DFT results

formula; symmetry; system; method; remark; result
CH3OH adsorbed on Ru(0001) precovered with 3.1 Me-amd per nm²; -; 1.59 nm² cell, Me-amd: N,N'-dimethylacetamidinate; r2SCAN+rVV10//rev-vdW-DF2; the same calculation in rev-vdW-DF2 missed its lab check on clean surfaces; adsorption energy ΔE_ads (exothermic negative) -0.35 eV
reaction of adsorbed SiH₄ with adsorbed chlorine to form adsorbed SiH₃ and adsorbed HCl on Ni/Si-terminated NiSi(111) carrying 6.9 preadsorbed Cl atoms per nm²; -; slab cell with a surface area of 1.16 nm²; r2SCAN+rVV10//rev-vdW-DF2; "the same calculation in rev-vdW-DF2 missed its lab check on clean surfaces' barriers; the surface itself rearranges; DFT didn't follow the whole path; it binds differently on the clean surface"; coverage-induced shift of the transition-state energy from its clean-surface value, both relative to the gas phase 1.00 eV
MgCp2 adsorbed on aminated monoclinic HfO2(001), with 3.8 bridging NH2 and 3.8 bridging OH per nm²; -; non-dissociative adsorption, θ = 0.95 nm⁻²; r2SCAN+rVV10; "not checked against measurements; partly dissociated, with a bond stretched by over 18%; the surface is metastable, as it has a lower form"; adsorbate binding energy Eb (more negative = stronger binding) -1.04 eV
bilayer of GaSe-type Ga2SeTe (Se-Ga-Ga-Te from the bottom) on SnSe2 in AbC BaaB stacking; -; stacking listed bottom to top, anions in uppercase, layers strained to a common in-plane lattice constant; rev-vdW-DF2; "not checked against measurements; rough, as the gap is nearly or fully closed"; "valence band edge Ev relative to the vacuum above the top surface -5.089 eV; CBM energy referenced to the top-surface vacuum level -5.069 eV"
bilayer of GaSe-type GaInS2 (S-In-Ga-S from the bottom) on SnS2 in AbC AbbA stacking; -; stacking listed bottom to top, anions in uppercase, layers strained to a common in-plane lattice constant; optB86b-vdW; not checked against measurements; "interlayer gap Δz between the interfacial atomic planes 2.966 Å; potential step (top vacuum minus bottom vacuum) 404.8 mV; interlayer C-mode frequency (rigid-layer approximation) 17.6 cm⁻¹; interlayer breathing mode of rigid layers 29.4 cm⁻¹"
m-HfO₂(001)/a-SiO₂ heterostructure; -; "O atom (bonded to 4 Hf at 2.08 to 2.29 Å; 2.5 Å from the defect's centre; 2.5 Å into the monoclinic HfO2 from the interface) at an O vacancy (charge 0; 3.4 Å into the monoclinic HfO2 from the interface) in a stack"; DFT-HSE06; one small model of the interface; ground-state intrinsic atomic orbital charge q_IAO of O -0.76 e
Ag in place of one Si atom 5.4 Å below the Sc-terminated ScSi(010) surface; -; axes c < a < b; BEEF-vdW on rescaled rev-vdW-DF2 geometries; the same calculation in rev-vdW-DF2 missed its lab check on pure metals; energy to replace one silicon atom with silver using the elemental solids as reservoirs 1.97 eV
bare (101̄0)-oriented GaN surface; -; ordered monolayer of the alcohol C10H5F17O (R-OH → RO* + H*, R = 1H,1H,2H,2H-perfluorodecyl, H* on a surface anion), grafting density 2.43 molecules/nm², 2 per simulation cell; optB88-vdW on rev-vdW-DF2 geometries; "this kind of calculation missed its lab check; such changes were mostly too negative"; surface-dipole contribution to the work function change on coating (vacuum-level step, no band bending) -0.10 eV
trigonal C1 W2; P3̄1m, #162; vacancy-assisted lithium migration, substitutional on the W site, paired with V_W; RPBE on r2SCAN geometries; not checked against measurements; impurity–vacancy binding energy (positive if attractive) 0.16 eV
a-In–Ga–Zn–O with cation ratio In:Ga:Zn = 3:2:1; -; "O atom (bonded to 3 In; 3.84 Å from the defect) at interstitial H (charge -1; as a hydroxyl; nearest metals Ga at 2.3 Å, In at 2.3 Å, In at 2.6 Å, In at 2.9 Å and Ga at 2.9 Å)"; DFT-r2SCAN; "such values missed their lab check; a learned potential made the glass; it may ionize in a larger cell; metals trap two of the electrons, and in HSE06 such forms are almost never as stable as charge +1"; "¹⁷O quadrupole coupling C_Q (eQV_zz/h) 1.93 MHz; asymmetry parameter η of the electric field gradient tensor 0.54"
amorphous Ga-Zn mixed oxide with a molar Ga-to-Zn ratio of 1:2; -; "O atom (bonded to 1 Ga and 3 Zn; 2.81 Å from the defect) at an O vacancy holding one H (charge +1; as H on metal; the missing O was bonded to 4 Zn; nearest metals Zn at 1.7 Å, Zn at 2.0 Å, Zn at 2.2 Å, Zn at 2.7 Å and Zn at 3.2 Å)"; LAK on r2SCAN geometries; "such values missed their lab check; a learned potential made the glass"; ¹⁷O quadrupole coupling C_Q (eQV_zz/h) -3.08 MHz
the reaction SiH2I2* → SiHI2* + H* on Si-terminated TaSi2(10-12) precovered with 9.2 Cl per nm²; -; 1.53 nm² cell; optB88-vdW//rev-vdW-DF2; "the same calculation in rev-vdW-DF2 missed its lab check on clean surfaces' barriers; the layer has a lower arrangement that the search missed; the surface itself rearranges; counts from the reactant's rearranged layer; the top may be too high, as its layer is in a higher form than the reactant's; may include a further rebuilding of the surface; the layer is metastable"; apparent activation barrier, referenced to the gas-phase reactant 1.52 eV
β-Si₃N₄; P6₃/m, #176; complex formed by magnesium at the silicon position and aluminum at the silicon position (Mg(Si)–Al(Si)), q = 0, S = 1/2, approximately C1 symmetry; PBEsol on HSE06 geometries; -; "spin population summed over all Al atoms 0.00 electrons; spin population summed over all Mg atoms 0.00 electrons; spin population summed over all N atoms 1.01 electrons; spin population summed over all Si atoms 0.00 electrons"
cubic C1 Zr1; Fm3̄m, #225; solute Os atoms, chemical potentials bounded by the elemental phases or spontaneous vacancy formation, competing compounds not considered; PBEsol on r2SCAN geometries; "the same calculation in r2SCAN missed its lab check; this route is in doubt"; "activation energy for Zr-vacancy-mediated diffusion at equilibrium under Zr-rich conditions, referenced to the most stable site 10.63 eV; equilibrium activation energy Q for diffusion via Zr vacancies in the C-rich limit, measured from its lowest-energy site 9.67 eV"
O vacancy with added F near the interface of SiO₂ on the polar faces of GaN; -; 1.2 Å from the Ga-face GaN (0001) interface (interface 1) into the amorphous SiO₂; HISS; "one site in one model; not checked against measurements"; "reaction energy ΔE of passivation by atom exchange with F₂ molecules, for a Fermi level in the middle of the GaN band gap (ΔE < 0 if exothermic) -4.92 eV; HF-based passivation reaction energy with 1/2 H₂ by-product (negative if exothermic), Fermi energy at mid-gap of GaN -1.88 eV"
cubic Mg1 O1; Fm3̄m, #225; complex formed by a vacant magnesium site and sodium at the magnesium position (Va(Mg)–Na(Mg)), charge +1, spin 2, about C2v symmetry, nucleus: O with 6 Mg at 2.07 to 2.14 Å, 5.01 Å from the atom with the most spin, mean of 4 alike; DFT-HSE06; -; "¹⁷O HFC principal value Aii (lowest in magnitude) 0.85 MHz; ¹⁷O A-tensor eigenvalue of intermediate magnitude 0.87 MHz; oxygen-17 hyperfine interaction tensor eigenvalue farthest from zero -3.35 MHz; core contribution to the ¹⁷O Fermi contact term 1.12 MHz"
near-interfacial V_O center in the Al₂O₃ (amorphous)/β-Ga₂O₃(2̄01) stack; -; at a depth of 1.4 Å in amorphous Al₂O₃ from interface 1; HISS; "one site in one model; shallow levels aren't counted; a lower structure may be missing"; "thermodynamically stable charge state with Fermi level at the valence band edge of β-Ga₂O₃ 2 e; stable charge with the Fermi level at the CBM of β-Ga₂O₃ 0.00 e"
an O vacancy with added NH near the interface of HfO2 on Si(001); -; 0.3 Å into the amorphous HfO2 from interface 1, the upper (001) face of Si against HfO2; TASK; "one site in one model; shallow levels aren't counted; the passivant doesn't stay bonded at the defect; includes a wider rearrangement of the stack; its depth differs with its charge"; "stable charge state at the Si VBM 2 e; q(EF = EC), Si 0.00 e"
interstitial Y in amorphous WSi₂; -; atom relaxed after insertion at the largest voids, unweighted mean over sites; DFT-r2SCAN; a learned potential made the glass; "net Bader charge on Y at the saddle point of the lowest-barrier jump 1.58 e; atoms-in-molecules (AIM) volume of Y at the saddle of the easiest diffusion jump 14.3 Å³; magnetic moment of Y at the saddle point of the lowest-barrier hop 0 μ_B; distance from Y to its nearest atom at the easiest hop's saddle 2.66 Å"
amorphous InGaZnO₄ with a surface OH density of 6.9 nm⁻²; -; band of the In-O stretch of OH bonded to Hf and In (one mode per cell) at the reacting site after the step O-HfCl3* + H2O → O-HfCl2(OH)* + HCl (earlier: HfCl4 binds at O-H and loses Cl as HCl), 1.2 nm² per periodic cell; r2SCAN+rVV10; "not checked against measurements; one small patch, and a learned potential made the glass; other bonds also changed, which the equation doesn't show; the product may have lower forms"; IR band intensity per simulation cell (electric field along the surface normal) 11 km/mol
reactant complex of the gas-phase protolysis Mo((CH3)3CN)2Cl2 + N2H4 → Mo((CH3)3CN)2(NH2NH)Cl + HCl; -; spin multiplicity 1; ωB97X-D3(BJ); -; "H–Cl distance (bond formed in the reaction) 2.56 Å; Mayer bond order (MBO) of the H–Cl bond created during the reaction 0.04"
Aurivillius-phase SrBi₂Ta₂O₉; Cmc2₁, #36; erbium at the bismuth position (Er(Bi)); r2SCAN with HSE06 band edges; "the carriers may be the host's own; a charge may not be stable; the host's gap is unsure; the carriers probably lie mostly on the host's atoms; 4f levels left out"; "charge-state transition level (+4/0) referenced to the VBM 0.83 eV; charge-state transition level (+4/0) under the CBM 2.94 eV"
diffusion of the interstitial F along the coincidence interface of tetragonal MoSi2(110) with β-Si3N4(0001); -; coincidence-site match of 3:1 surface cells, θ = 29.9°, Si₃N₄ strain 3.1%, 2.8%; DFT-r2SCAN; "this method missed its lab check; an idealized interface; some host atoms leave their sites in the lowest form"; "barrier height for diffusive migration along [1̄11] 1.40 eV; migration activation energy in-plane, at right angles to [1̄11] 1.35 eV; lowest-direction migration energy relative to bulk 0.88 eV; migration barrier in the easiest direction minus the bulk's, plus the segregation energy -4.14 eV"
tetragonal (P42/nmc) Hf0.25Zr0.75O2 with Mg on 6.25% of the cation sites and compensating vacancies on 3.12% of the O sites; -; stress-free, one quasi-random Zr23Hf7Mg2O62 cell; r2SCAN+rVV10; -; "effective CN of O 3.4; d_mean(O), bond length 2.144 Å"
amorphous Ga-Zn oxide (Ga:Zn = 5:1); -; "Ga atom (bonded to 4 O; 3.38 Å from the defect) at an O vacancy holding one H (charge +1; as H on metal; the missing O was bonded to 3 Ga; nearest metals Ga at 1.9 Å, Ga at 2.0 Å, Ga at 2.3 Å, Ga at 3.4 Å and Ga at 3.4 Å)"; HSE06 on r2SCAN geometries; "such values missed their lab check; a learned potential made the glass"; quadrupole interaction constant C_Q of the ⁷¹Ga nucleus 17.3 MHz
solid Cr(C6H9)(C5H5)(CO)2 (C6H9 has SMILES C1=CCCC[CH-]1); -; molecular solid crystallizing in P21/c, primitive cell containing 4 formula units; r2SCAN+rVV10//rev-vdW-DF2; the same calculation in rev-vdW-DF2 missed its lab check on differences between like compounds; "static sublimation energy without vibrational contributions 110.2 kJ mol⁻¹; ΔH_subl at T = 298 K 104.9 kJ mol⁻¹"
interstitial Ni in amorphous WO₃; -; charge q = +2, average of all cells; DFT-r2SCAN; a learned potential made the glass; "Ni Bader charge, initial configuration of migration 1.44 e; total magnetisation at the starting point of the migration path 2 μ_B; distance between Ni and the closest neighboring atom in the initial configuration for migration 1.92 Å; initial-state strain energy of the glass matrix for migration 1.59 eV"
diamond cubic Si; -; complex formed by a substitutional selenium atom and a substitutional indium atom (Se(Si)–In(Si)), charge 0, spin 1/2, about C3v symmetry, nucleus: Se with 3 Si at 2.48 Å and 1 In at 2.74 Å, part of the defect, 2.48 Å from the atom with the most spin; DFT-HSE06; "probably depends on the cell's size; the isotropic part lacks core polarization; in a test radical the isotropic part was over 25% off the all-electron value"; "smallest-magnitude principal value of the ⁷⁷Se hyperfine tensor 1337 MHz; intermediate-magnitude principal value of the ⁷⁷Se hyperfine tensor 1337 MHz; largest-magnitude principal Se-77 HFCC 1384 MHz"
Si-terminated hexagonal MoSi₂(101̄1) with Pd in place of one Si atom 4.5 Å below the surface; -; -; r2SCAN+rVV10 on rescaled rev-vdW-DF2 geometries; the same calculation in rev-vdW-DF2 missed its lab check on pure metals; energy to replace one silicon atom with palladium using the elemental solids as reservoirs 1.53 eV
bond-breaking step Si₂H₆* → SiH₃SiH₂* + H* on iodine-precovered molybdenum (321), 6.3 I nm⁻²; -; slab cell with a surface area of 1.11 nm²; harmonic transition-state theory on optB88-vdW//rev-vdW-DF2; "the same calculation in rev-vdW-DF2 missed its lab check on clean surfaces' barriers; the layer rearranges into a higher form than its reference, and a lower one may exist; the saddle is mainly another motion than the bond's breaking"; log10(sr) at 300 °C, with sr the reactive sticking coefficient without blocking by the layer 0.0
w-AlN; -; complex formed by a vacant nitrogen site and gallium at the aluminum position (Va(N)–Ga(Al)), charge -2, spin 1/2, about Cs symmetry, nucleus: N with 3 Al at 1.85 to 1.86 Å and 1 Ga at 2.06 Å, 4.3 Å from the atom with the most spin, mean of 2 alike; r2SCAN on HSE06 geometries; -; "e²Qq/h (¹⁴N) 0.76 MHz; spin density integrated over the atom's Voronoi cell 0.024 electrons"
tetragonal Al2 Cu1; I4/mcm, #140; palladium atoms randomly occupying copper lattice sites, 11.9 defects per 100 lattice sites, i.e. 36% of the Cu sublattice; LDA on PBEsol geometries; -; DOS at EF 0.38 states/(eV atom)